DFT results

According to r2SCAN, the Cu host with Zn solute at T = 400 K has a free energy change per solute atom on segregation from the bulk to grain boundaries of -0.122 eV, a most negative segregation energy of -0.183 eV and a solute-induced volume change ΔV per solute atom of 1.91 Å³. At the r²SCAN+rVV10 level, Ag(100) on an Ag$_2$SiS$_3$(001) substrate (remark: this method failed a lab check: work of separation) shows a separation work of 1.04 J m⁻². At the r²SCAN+rVV10 with HSE06 band edges level, the AgInSe$_2$(101)/TiO$_2$(110) [P4$_2$/mnm] heterojunction shows a VBO (film − the substrate) of 2.51 eV and a CBO (film − the substrate) of 0.0131 eV. At the r2SCAN level, Sc$_5$HfC$_4$ (space group C2/m, no. 12) shows an atomic volume of 15.5 A^3/atom. According to r²SCAN+rVV10, Fm-3m YSe(100) on P-4m2 InGaSb2(001) [zincblende (100)] has a minimum interfacial distance of 2.96 Å and an interface dipole (ID) of -1.12 eV. According to r²SCAN+rVV10 with HSE06 band edges, the TiCoSb(110)/MgO(100) heterojunction, coincidence cell 2 has a VBO (film − the substrate) of 3.48 eV and a CBO (film − the substrate) of -1.81 eV. According to r²SCAN+rVV10 with HSE06 band edges, the Ba$_2$PbO$_4$(001)/BaSnO$_3$(100) heterojunction, coincidence cell 4 has a VBO (film − the substrate) of 0.199 eV and a CBO (film − the substrate) of 0.0242 eV. At the r2SCAN level, TaNi2 (space group I4/mmm) shows a net magnetic moment μ of 0.00 μ_B/atom. According to r²SCAN+rVV10, LaRu$_2$(111) on a HfS$_2$(0001) substrate (remark: this method failed a lab check: work of separation) has a separation work of 1.42 J m⁻². At the r2SCAN level, Nb in Cu at 800 K shows a free energy change per solute atom on segregation from the bulk to grain boundaries of -0.675 eV, a most negative segregation energy of -0.826 eV and a solute-induced volume change ΔV per solute atom of 8.15 Å³. According to r²SCAN+rVV10 with HSE06 band edges, the BeS(100)/SnO$_2$(100) heterojunction, coincidence cell 2 has a VBO (film − the substrate) of 2.42 eV and a CBO (film − the substrate) of 3.64 eV. According to r2SCAN, Zr3SiO8 (space group I-42m) has a net magnetic moment μ of 0.00 μ_B/atom. According to r²SCAN+rVV10, ZrSiS(001) on a Ge$_2$As$_2$Te$_5$(0001) substrate (remark: this method failed a lab check: work of separation) has a separation work of 0.355 J m⁻². At the r2SCAN level, the interface between TaZr and a-Al$_2$O$_3$ (remark: a learned potential made the glass; this method failed a lab check: effective work function on HfO₂) shows an EWF of 3.70 eV. According to r²SCAN+rVV10 with HSE06 band edges, Pnma SnS(100) on P-3m1 AgScSe2(10-10) has a VBO (film − the substrate) of 0.339 eV and a CBO (film − the substrate) of 0.218 eV. According to r²SCAN+rVV10 with HSE06 band edges, the InAs(110)/ScNbO$_4$(110) heterojunction has a VBO (film − the substrate) of 3.45 eV and a CBO (film − the substrate) of -1.40 eV. According to r2SCAN, Ni$_8$GeSi$_7$ (space group P-1, no. 2) has a density of 6.35 g/cm3, an E$_{hull}$ (compound itself excluded from the hull) of 12 meV/atom, a cohesive energy E$_c$ of 5.06 eV atom⁻¹ and a DOS(E$_F$) of 0.26 per eV per atom. According to r²SCAN+rVV10, ThCuAs$_2$ (space group P4/nmm, no. 129) has a W$_{ad}$ on Mg(0001) (r²SCAN+rVV10) of 1.86 J m⁻². According to r²SCAN+rVV10 with HSE06 band edges, the ZnSe(110)/cubic La$_2$O$_3$(110) heterojunction has a VBO (film − the substrate) of 1.70 eV and a CBO (film − the substrate) of -0.873 eV. According to r2SCAN, Hf2TcIn (space group P4/mmm) has an exothermicity of the reaction with Mg(s) of 0.00 eV per Mg atom and a first-step magnesium uptake by weight of starting material of 0.0 %. At the HSE06+SOC level, an In$_x$Al$_{1-x}$Sb (x = 0.375)/In$_x$Al$_{1-x}$Sb (x = 0.875) heterostructure grown on InAs$_{0.1875}$Sb$_{0.8125}$(110) shows a CBO (second layer − the first layer) of -0.350 eV, a VBO (first layer − the second layer) of -0.161 eV, a calculated band gap of the first layer of 0.840 eV and a calculated band gap of the second layer of 0.329 eV. According to r2SCAN, Fe5Co3 (space group Im-3m) has a shear modulus of 122 GPa and a Young's modulus E of 306 GPa. According to r2SCAN, a ZrB$_2$/ZnTe(110) stack has an interfacial energy of 1.66 J m⁻². At the HSE06+SOC level, an Al$_x$Ga$_{1-x}$P (x = 0.5625)/Al$_x$Ga$_{1-x}$P (x = 0.4375) heterostructure grown on GaP(001) shows a CBO (second layer − the first layer) of 0.0786 eV, a VBO (first layer − the second layer) of -0.0740 eV, a calculated band gap of the first layer of 2.21 eV and a calculated band gap of the second layer of 2.22 eV. At the r²SCAN+rVV10 level, SrHBr(001) on a KCl(100) substrate shows a separation work of 0.314 J m⁻², a minimum interfacial distance of 3.08 Å and an interface dipole (ID) of 1.59 eV. At the r²SCAN+rVV10 level, SrIn$_2$P$_2$(0001) on a GeS(001) substrate shows a separation work of 0.868 J m⁻², a minimum interfacial distance of 2.53 Å and an interface dipole (ID) of 0.0864 eV. At the r²SCAN+rVV10 level, BaZnO$_2$(10-12) on a Ge(110) substrate, coincidence cell 2 shows a separation work of 1.68 J m⁻², a minimum interfacial distance of 1.81 Å and an interface dipole (ID) of -1.93 eV. According to r²SCAN with HSE06 band edges, the interface between Zn$_3$Pt and a-SiO$_2$ (remark: a learned potential made the glass; doubtful) has a hole injection barrier of 5.31 eV. According to r²SCAN+rVV10 with HSE06 band edges, the SrY$_2$O$_4$(001)/ZnTe(110) heterojunction has a VBO (film − the substrate) of -2.11 eV and a CBO (film − the substrate) of 1.16 eV. At the r²SCAN+rVV10 level, a WS$_2$/HfSSe heterobilayer shows an E$_{bind}$ of 15.8 meV/Å^2, a separation between the two sheets of 3.42 Å and an interfacial dipole shift of -0.0291 eV. According to r²SCAN+rVV10 with HSE06 band edges, a BN/PbFI heterobilayer (remark: this method failed a lab check: barrier for holes) has a VBO (bottom layer − the top layer) of -0.224 eV. At the r²SCAN+rVV10 level, SnSe(100) [Pnma] on a trigonal SiO$_2$(10-10) substrate shows a minimum interfacial distance of 2.05 Å.